DFT results

* rhombohedral Li7TaO6 (lithium tantalum oxide) (No. 146): HSE06+BSE electron–hole binding energy of the lowest direct excitonic state 1.913 eV, lowest dipole-allowed exciton energy 4.285 eV, refractive index at 589 nm including excitonic effects 2.000
* tetragonal AlNbO4 (aluminum niobium oxide) (No. 109): HSE06+BSE electron–hole binding energy of the lowest direct excitonic state 0.613 eV, refractive index at 589 nm including excitonic effects 2.276
* tetragonal XeF2 (No. 139), pressurized to 2 GPa: HSE06+BSE electron–hole binding energy of the lowest direct excitonic state 2.724 eV, lowest dipole-allowed exciton energy 3.190 eV
* rhombohedral Na2LaO6I (No. 148), +1% biaxial strain parallel to (11-20): HSE06+BSE (remark: doubtful) electron–hole binding energy of the lowest direct excitonic state 1.621 eV, refractive index at 589 nm including excitonic effects 1.910
* orthorhombic Sc2Al3N5 (scandium aluminum nitride) (No. 44): HSE06+BSE electron–hole binding energy of the lowest direct excitonic state 0.376 eV, refractive index at 589 nm including excitonic effects 2.363
* HgMoO4 (C2/c), +1.2% biaxial strain in the (100) plane: HSE06+BSE electron–hole binding energy of the lowest direct excitonic state 0.671 eV, lowest dipole-allowed exciton energy 3.420 eV, refractive index at 589 nm including excitonic effects 2.362
* rhombohedral GaAl4N5 (gallium aluminum nitride) (No. 160): HSE06+BSE (remark: doubtful: the k-mesh, or the interpolation on it, may be too coarse) electron–hole binding energy of the lowest direct excitonic state 0.360 eV, lowest dipole-allowed exciton energy 4.037 eV
* BaHfAs2O8 (C2/m): G0W0+BSE electron–hole binding energy of the lowest direct excitonic state 1.446 eV, lowest dipole-allowed exciton energy 5.855 eV, refractive index at 589 nm including excitonic effects 1.750